Calculated properties

We ran SevenNet-0 (machine-learned potential) on Cs3P2BrCl8 [C2/m, no. 12] and found that its volume is 36.7 Å³ per atom. When a chalcopyrite copper aluminum ditelluride(110) slab (6.5 Å thick layer) is calculated with revPBE (remark: doubtful: it includes the strain energy of another functional's geometry), the surface energy is 0.24 J/m². We ran MACE-MPA-0 (machine-learned potential) on CuSnO2 [P4mm, no. 99] (remark: doubtful: it includes the strain energy of another functional's geometry) and found that its formation energy is -0.95 eV per atom. We ran r2SCAN on Si2CGe [I-42d] and found that its calculated smallest direct gap is 0.746 eV. We ran revPBE on a Pb atom occupying a Li lattice site in Pd3Li [Pm-3m, no. 221] (1 in every 8 substituted) (remark: doubtful: it includes the strain energy of another functional's geometry) and found that its substitution energy is 0.45 eV. When SnMoSeS3 [Pm, no. 6] is calculated with PBE+D3(BJ) (remark: doubtful: the cell and its end members may not have kept one structure), the energy of mixing from SnMoSe4 and SnMoS4 in the P21/m structure is -5.149 meV/atom. We ran HSE06@PBE on an α′-gallium(III) sulfide(010) slab [Cc, no. 9] (6.6 Å thick layer) and found that its electron affinity is 3.84 eV. We ran MACE-MPA-0 (machine-learned potential) on a neutral In vacancy (site 4 of 4) in In4AsPO10 [P1] (32-atom cell, from the pure elements) and found that its formation energy is 4.12 eV. When ScCoSi [Pnma, no. 62] is calculated with PBE, the density of states within about 0.4 eV of the Fermi level is 0.593 states/eV per atom. We ran PBE on molybdenum ditelluride [Pa-3, no. 205] and found that its net magnetic moment is 0.67 μB per atom. We ran PET-OMAD-S (machine-learned potential) on a TiAgAl2(110) slab [P4/mmm, no. 123] (10.2 Å thick layer) and found that its surface energy is 1.52 J/m². When a niobium carbide(11-20) slab [P6_3/mmc, no. 194] (6.2 Å thick layer) is calculated with r2SCAN (remark: doubtful: it includes the strain energy of another functional's geometry), the surface energy is 3.09 J/m². As measured, NbC (Fm-3m) has a mean surface energy of 2.35 J/m².